Computed values

When Hf4InGeN2 [P-6m2, hexagonal] (using the Hf4InSnN2 cell parameters) is calculated with r2SCAN, the electrical resistivity at 300 K is 36.4 μΩ·cm.
We ran r2SCAN on Ta2NbMo3 [P4/mmm, tetragonal] and found that its electrical resistivity at 300 K is 5.0 μΩ·cm.
When Nb6IrSn [Pm-3] is calculated with PBEsol (remark: doubtful), the electrical resistivity at 300 K is 122.2 μΩ·cm.
When La4Se3S [Pm-3m, cubic] (using the Y4Se3S cell parameters) is calculated with r2SCAN, the electrical resistivity at 300 K is 12.6 μΩ·cm.
We ran r2SCAN on BaCaPd2Al4 [Amm2, orthorhombic] and found that its electrical resistivity at 300 K is 25.1 μΩ·cm.
When CaCu2Ge2 [I4/mmm, tetragonal] is calculated with PBEsol, the electrical resistivity at 300 K is 9.9 μΩ·cm.
We ran PBEsol on NiCo2SiGe [P-6m2, hexagonal] and found that its electrical resistivity at 300 K is 15.2 μΩ·cm.
We ran PBEsol on AuAg4In [P3m1, trigonal] and found that its electrical resistivity at 300 K is 5.3 μΩ·cm.
When TaNb2C2 [R-3m] is calculated with PBEsol, the electrical resistivity at 300 K is 15.8 μΩ·cm.
We ran PBEsol on YCu2Ga3 [P6/mmm] and found that its electrical resistivity at 300 K is 17.8 μΩ·cm.
When TiTaMoIr [F-43m] is calculated with PBEsol, the electrical resistivity at 300 K is 10.4 μΩ·cm.
We ran PBEsol on Y3NiIn2Al3 [P-62m, hexagonal] and found that its electrical resistivity at 300 K is 30.4 μΩ·cm.
We ran PBEsol on SrAg2Al [R-3m, rhombohedral] and found that its electrical resistivity at 300 K is 11.0 μΩ·cm.
We ran r2SCAN on SrIn5 [P6/mmm, hexagonal] and found that its electrical resistivity at 300 K is 38.8 μΩ·cm.
When MoRuGe [P-6m2, hexagonal] is calculated with PBEsol, the electrical resistivity at 300 K is 13.6 μΩ·cm.
When W4Nb3 [R-3m, rhombohedral] is calculated with r2SCAN, the electrical resistivity at 300 K is 4.9 μΩ·cm.
When ScZr2N2 [Immm, orthorhombic] is calculated with PBEsol, the electrical resistivity at 300 K is 28.3 μΩ·cm.
We ran r2SCAN on NiAl [P213] and found that its electrical resistivity at 300 K is 21.9 μΩ·cm. When NiAl (β, Pm-3m) is measured, the resistivity is 8.4 μΩ cm (298 K).
We ran PBEsol on IrPd2NiGe2 [P-4m2, tetragonal] and found that its electrical resistivity at 300 K is 20.9 μΩ·cm.
When Y2Rh2Sb [Immm] is calculated with PBEsol, the electrical resistivity at 300 K is 32.3 μΩ·cm.
When Mo2Ru3Cu2Rh [Amm2, orthorhombic] is calculated with PBEsol, the electrical resistivity at 300 K is 24.5 μΩ·cm.
When LaScNi4In2 [P-6m2, hexagonal] (using the LaYNi4In2 cell parameters) is calculated with PBEsol, the electrical resistivity at 300 K is 27.5 μΩ·cm.
When TaW2Mo [C2/m, monoclinic] is calculated with r2SCAN, the electrical resistivity at 300 K is 4.5 μΩ·cm.
We ran r2SCAN on CaScS2 [P6_3/mmc, hexagonal] and found that its electrical resistivity at 300 K is 30.1 μΩ·cm.
We ran r2SCAN on TaNbCo [Fmmm, orthorhombic] and found that its electrical resistivity at 300 K is 50.1 μΩ·cm.
When Zr3TaSi4 [Pm, monoclinic] is calculated with PBEsol, the electrical resistivity at 300 K is 29.2 μΩ·cm.
We ran PBEsol on HfZrSi2As2 [P4mm, tetragonal] and found that its electrical resistivity at 300 K is 17.3 μΩ·cm.
When VW3CN3 [Amm2, orthorhombic] is calculated with r2SCAN, the electrical resistivity at 300 K is 20.8 μΩ·cm.
We ran PBEsol on Ru2Pt [I4/mmm, tetragonal] and found that its electrical resistivity at 300 K is 7.7 μΩ·cm.
We ran r2SCAN on Cu2P [Fm-3m, cubic] and found that its electrical resistivity at 300 K is 7.4 μΩ·cm.
When Zr4C2AsSe [P-6m2, hexagonal] is calculated with r2SCAN, the electrical resistivity at 300 K is 33.1 μΩ·cm.
When HfGa2Al [I4/mmm, tetragonal] (using the TaGa2Al cell parameters) is calculated with r2SCAN, the electrical resistivity at 300 K is 9.6 μΩ·cm.